1. oxygen interstitial in a-InGaZnO$_4$, at a site where it rests at charge 0 as a peroxide ion, with O bonded to Zn at 2.05 Å, Ga at 2.07 Å, and O bonded to Ga at 1.95 Å, Zn at 2.10 Å, In at 2.28 Å, Fermi level at the conduction band minimum, against ½O2: HSE06 (relaxed in HSE06) (remark: a learned potential made the glass; not checked against measurements, and a related check on crystals missed; one site in one model) defect formation energy E^f[X^q] for q = 0 1.12 eV, defect formation energy E^f[X^q] for q = -1 -0.02 eV, defect formation energy E^f[X^q] for q = -2 -1.25 eV
2. aqueous complexation reaction [Zn(NH$_2$OH)(H$_2$O)$_5$]2+ + NH$_2$OH = [Zn(NH$_2$OH)$_2$(H$_2$O)$_4$]2+ + H$_2$O, ligand, in any protonation state: hydroxylamine: ωB97M-V/C-PCM//B3LYP-D4 with no outer waters (remark: the same calculation in ωB97M-V/SMD missed its lab check; a structure keeps a stray imaginary mode) common logarithm of the equilibrium binding constant at 25 °C 1.3
3. clean (110) surface of tungsten, methoxo(methyl)bis(methylcyclopentadienyl)hafnium adsorbed on a full inhibitor layer of (dimethylamino)trimethylsilane (bound by SiMe3(NMe2) → SiC5H14N* + ½ H2; 2.0 per nm²), less one molecule per cell,, surface cell area 1.48 nm²: rev-vdW-DF2//r²SCAN+rVV10 (remark: not checked against measurements) adsorption energy for molecular (undissociated) adsorption, negative if favourable -1.62 eV
4. single tungsten solute atom on a substitutional site 2.5 Å below the (110) surface of copper: rev-vdW-DF2 W z-coordinate relative to the top atoms of the clean slab (positive towards vacuum) -2.39 Å, distance of W from the ideal lattice position 0.08 Å, shortest W–Cu distance 2.50 Å, Bader net atomic charge Q(W) 0.54 e, maximum displacement of the host atoms 0.10 Å
5. m-hafnium(IV) oxide, In$_\text{Hf}$–v$_\text{O}$ center, charge +2, spin 1/2, on the O site with 3 Hf at a mean 2.08 Å, about C1 symmetry, nucleus: Hf with 7 O at 2.04 to 2.27 Å, 2.27 Å from the atom with the most spin: PBEsol on HSE06 geometries (remark: the isotropic part lacks core polarization) Hf-177 isotropic HFCC -13.6 MHz, axial hyperfine constant b of hafnium-177 with A∥ = a + 2b -0.49 MHz
6. aqueous cleavage of the Si-O bond of SiF2-O in the ring SiF2O(SiH2O)3 (a cluster model of SiO2) by water, neat H₂O, associative path, 3 added explicit H₂O: ωB97M-V/SMD//B3LYP-D4 (remark: this method missed its lab check; the change with temperature is unreliable) ΔG‡(80 °C, largest rise from reactants or any earlier minimum) 55.3 kJ mol⁻¹, base-10 logarithm of the per-bond Eyring rate (s⁻¹) in neat water at 80 °C 4.7, ΔG‡(160 °C, largest rise from reactants or any earlier minimum) 69.7 kJ mol⁻¹, base-10 logarithm of the per-bond Eyring rate (s⁻¹) in neat water at 160 °C 4.5
7. H interstitial near the nitrided SiO$_2$/4H-SiC interface on the polar faces, 1.0 Å into the 4H-SiC from interface 1, the Si face, (0001), of 4H-SiC against nitrided SiO2, bonded to 1 C + 1 Si at charge +1, bonded to 2 Si at charge -1: HSE06 (remark: one site in one model; its depth differs with its charge) net spin moment, q = -1 0.00 Bohr magnetons, nearest-neighbour distance of the H atom (H–Si), q = -1 1.737 Å, partial charge of the hydrogen atom from intrinsic atomic orbitals, charge state -1 -0.31 e
8. trimolybdenum silicide (No. 223), H$_\text{i}$ migration: r²SCAN+rVV10 on rescaled r²SCAN geometries (remark: not checked against measurements) 3D migration energy barrier E$_m$ without zero-point correction 0.35 eV, ZPE-corrected 3D migration barrier (ZPE from r2SCAN) 0.28 eV
9. Ru(0001) with a quarter monolayer of atomic oxygen adsorbed at hcp hollows in a (2×2) arrangement, N atom (bonded to 2 C and Zr; one of 2 alike) of intact adsorbed ZrCp(NMe2)3, coverage = 0.99/nm2: r²SCAN ΔSCF on r²SCAN+rVV10 geometries (remark: not checked against measurements) initial-state part of the N 1s shift (relative to N bonded to 2 C and Zr in gaseous ZrCp(NMe2)3, after adding the adsorbate-free surface's work function) 1.74 eV
10. wurtzite-structure AlN with 16.7% of its cation sites occupied by Lu, (0001)-oriented film at 0% biaxial strain, single Al$_{40}$Lu$_8$N$_{48}$ special quasirandom structure: r²SCAN+rVV10 mean atomic charge of Al from Bader analysis 2.49 e, mean atomic charge of Lu from Bader analysis 1.93 e, mean atomic charge of N from Bader analysis -2.40 e
11. Ni$_2$CaGe$_2$ (No. 139): RPBE + Boltzmann transport (remark: the same calculation in r2SCAN missed its lab check) electron-phonon resistivity at 373 K along [100] 27.6 uOhm cm, phonon-limited electrical resistivity along c at 373 K 23.6 uOhm cm, orientationally averaged phonon-limited resistivity at 373 K 26.1 uOhm cm
12. Si(OSiH$_3$)$_3$-NHSiH$_3$ + F⁻ reaction in water (Si–N cleavage, silicon oxynitride cluster model), 3 additional explicit H₂O, etchant at 1 mol L⁻¹, associative reaction path: r²SCAN-D4/SMD//B3LYP-D4 (remark: this method missed its lab check) Gibbs free energy of the reactant complex relative to the separated reactants at 25 °C 24.0 kJ mol⁻¹, first transition-state free energy with respect to infinitely separated reactants (silicon–oxygen bond formation and hydrogen transfer, 25 °C) 71.5 kJ mol⁻¹, G$_{rel}$ of the 1st intermediate (adduct, T = 25 °C, referenced to separated reactants) 56.3 kJ mol⁻¹, G(TS2, 2 H transfers) − G(separated reactants) at 25 °C 67.2 kJ mol⁻¹, Gibbs free energy change from the separated reactants to the second intermediate, an adduct, at 25 °C 26.2 kJ mol⁻¹, G$_{rel}$ of the 3rd TS (Si-F bond-forming step, T = 25 °C, zero at separated reactants) 62.9 kJ mol⁻¹
13. Y-doped tetragonal (P42/nmc) ZrO$_2$ with Y on 18.8% of cation sites and compensating vacancies on 4.69% of O sites, zero stress, one Zr$_{26}$Y$_6$O$_{61}$ special quasirandom structure (SQS): r2SCAN (remark: the tetragonal cell is distorted, and is tetragonal only on average; nearer to cubic than to tetragonal) one third of the trace of the optical dielectric tensor 4.83
14. e + MoO$_2$Cl → O + MoOCl+ + 2e (dissociative ionization, gas phase): B2GP-PLYP-D3(BJ)//ωB97X-D3(BJ) (remark: not checked against measurements) 0 K thermochemical threshold energy 14.70 eV
15. elemental silicon (No. 227), H interstitial at the (111) intrinsic stacking fault, net charge +1 e: r²SCAN (VASP) (remark: not checked against measurements) E$_{seg}$ at the most favorable fault site, negative for attraction to the fault -0.036 eV
16. aqueous equilibrium [Ru(H2O)6]³⁺ + C6H6NO6³⁻ ⇌ [Ru(C6H6NO6)(H2O)2] + 4 H2O, ligand, in any protonation state: nitrilotriacetate: r²SCAN-D4/SMD//B3LYP-D4 with no outer waters (remark: the same calculation in ωB97M-V/SMD missed its lab check; the method's mean absolute error on like measurements is 8.8 log units) common logarithm of the equilibrium binding constant at 25 °C 58.6
17. single-silanol-terminated (101) surface of α-cristobalite SiO$_2$ with a hydroxyl density of 4.9 nm⁻², etch step (*NH)2(*O)SiF + HCl(g) → (*NH)2SiClF + *OH (HCl breaking the Si-O back bond; NH in place of two of the site's O neighbours), cell area 1.63 nm²: r²SCAN+rVV10 Si-Cl distance at the transition state (a bond that the reaction forms) 2.71 Å, O-H distance at the transition state (a bond that the reaction forms) 1.01 Å, chlorine–hydrogen separation in the transition state for the bond that breaks 1.99 Å, silicon–oxygen separation in the transition state for the bond that breaks 1.84 Å
18. Au self-diffusion along the Σ7 (321)[-111] symmetric tilt grain boundary in fcc Au: RPBE (remark: the same calculation in r2SCAN missed its lab check) vacancy formation energy E$_v$^f (Au) 0.24 eV, Au self-interstitial formation energy 0.55 eV
19. H$_3$O⁺-mediated Si–N bond hydrolysis in Si(OH)$_3$–N(CH$_3$)$_2$ (SiCN cluster model) in aqueous solution, 3 additional explicit H₂O, etchant at 1 mol L⁻¹, associative reaction path: ωB97M-V/SMD//B3LYP-D4 (remark: this method missed its lab check; the change with temperature is unreliable; ωB97M-V's Si-N barriers are far below those from measured etch rates) ΔG‡(80 °C, largest rise from reactants or any earlier minimum) 30.5 kJ mol⁻¹, log10 of the Eyring rate constant per bond (s⁻¹) at 80 °C and 1 M etchant 8.4, ΔG‡(160 °C, largest rise from reactants or any earlier minimum) 30.6 kJ mol⁻¹, log10 of the Eyring rate constant per bond (s⁻¹) at 160 °C and 1 M etchant 9.3
20. aluminium nitride, v$_\text{Al}$–v$_\text{N}$ center, charge +3, spin 3/2, about Cs symmetry, nucleus: N with 3 Al at 1.88 to 1.90 Å, with the most spin, mean of 3 alike: DD-PBE0 on HSE06 geometries (remark: a state with opposed spins is lower; the ground state is unsure) ¹⁴N isotropic hyperfine coupling constant 8.44 MHz, ¹⁴N anisotropic hyperfine constant b (A∥ = a + 2b) 12.6 MHz, C$_Q$(¹⁴N) 5.80 MHz, net spin within the atom's Voronoi cell 0.855 electrons
21. vanadium aluminium carbide MAX phase: PBEsol a 2.878 Å, lattice constant c 13.0266 Å; vs measured: a = 2.913, c = 13.14 Å (H phase (Cr2AlC type))
22. zinc-blende SiGe (No. 216), H$_\text{i}$–O$_\text{i}$ center, an ordered alloy, charge -1, Cs symmetry, local vibrational mode: the 8th highest of 8, mostly of atoms other than the defect's H and O, in a phonon gap: r2SCAN mode KE fraction on one Si (1.60 Å from defect H) 0.46, fraction of the mode's kinetic energy on a nearby Ge atom (largest contribution among 3 such atoms) 0.12, fractional contribution of a nearby germanium atom to the kinetic energy of the mode (2nd highest of 3 such contributions) 0.12, modal KE fraction (nearby Ge, 3rd highest value of 3) 0.08, mode KE fraction on one Ge (1.81 Å from defect O) 0.06, fractional contribution of the defect's oxygen atom to the kinetic energy of the mode 0.05
23. interstitial Au in amorphous WN, relaxation started from the biggest holes in the network, averaged over sites: RPBE on r²SCAN geometries (remark: the same calculation in r2SCAN missed its lab check; a learned potential made the glass; the glass settled further at some sites; some hops end in hardly any well; single hops understate the barrier to diffusion) lowest single-hop migration barrier 1.62 eV, E$_{sol}$ at the saddle point of the easiest hop, referenced to bulk Au 2.94 eV
24. reaction Rh(EtCp)(chd)(g) + 69/2 H2O2(g) → Rh(s) + 13 CO2(g) + 43 H2O(g), chd: 1,3-cyclohexadiene: rev-vdW-DF2 (remark: this method missed its lab check, putting depositions too far uphill) ΔE$_{rxn}$ (electronic) -106.63 eV, Gibbs free energy of reaction at 200 °C and 1 bar partial pressure of each gas -120.66 eV, Gibbs free energy of reaction at 300 °C and 1 bar partial pressure of each gas -123.43 eV, Gibbs free energy of reaction at 400 °C and 1 bar partial pressure of each gas -126.12 eV
25. ion-pair production in the gas phase (e + IrCl(CO)$_2$ → Ir(CO)$_2$⁺ + Cl⁻ + e): B2GP-PLYP-D3(BJ)//ωB97X-D3(BJ) (remark: not checked against measurements; a ground state's spin is unsure) 0 K thermochemical threshold energy 9.00 eV
26. gaseous Ga(tBu)3, name: tris(tert-butyl)gallium: ωB97M-V without VV10//ωB97X-D3(BJ) total dipole moment 0.11 D
27. gaseous SF3, name: sulfur trifluoride: ωB97X-D3(BJ) ZPE 0.199 eV
28. host Ga-O bond close to the interface of an amorphous HfO$_2$ film on amorphous InGa$_3$Zn$_2$O$_8$, 2.2 Å into the amorphous InGa3Zn2O8 from interface 1, total charge 0, reaction: Ga-O + HF → Ga-F + H-O: HISS (remark: one path at one site in one model; the bonds that change differ from those named; an end point may not be fully relaxed; the path dips below its end; the products have a lower arrangement; not checked against measurements) E$_{FS}$ − E(site⁰) − E(HF, gas) -0.03 eV
29. monoclinic ZrO$_2$, space group P21/c, doped with magnesium (3.12% of cation sites) and containing 1.56% compensating oxygen vacancies, -1% biaxial strain relative to the polar phase's (111) plane, lowest-energy orientation for this phase, one Zr$_{31}$MgO$_{63}$ SQS cell: PBEsol (remark: not checked against measurements; the monoclinic phase is strongly distorted) smallest of the three pseudocubic lattice parameters 5.078 Å, median of the three pseudocubic lattice parameters 5.159 Å, longest pseudocubic axis 5.345 Å
30. the gas-phase dissociative electron attachment e⁻ + AlCl(OH)2 → Al(OH)2⁻ + Cl: ωB97M-V//ωB97X-D3(BJ) (remark: not checked against measurements) 0 K thermochemical threshold energy 3.68 eV
31. two-atom system of uncharged Rb and Hg in free space, zero of energy at infinitely separated atoms, lowest electronic state obtained: scalar-relativistic ωB97M-V (remark: not checked against measurements) pair potential V(r) at r = 0.8 Å 670.2 eV, pair potential V(r) at r = 0.9 Å 413.6 eV, pair potential V(r) at r = 1 Å 260.2 eV, pair potential V(r) at r = 1.1 Å 167.8 eV, pair potential V(r) at r = 1.2 Å 110.8 eV, pair potential V(r) at r = 1.3 Å 74.64 eV
32. gallium mononitride, Ga$_\text{N}$ defect, charge +1, spin 3/2, about C3v symmetry, nucleus: Ga with 4 N at 1.96 to 1.97 Å, 3.27 Å from the atom with the most spin: DD-PBE0 on HSE06 geometries ⁶⁹Ga nuclear quadrupole coupling eQV_zz/h 0.94 MHz, net spin within the atom's Voronoi cell 0.004 electrons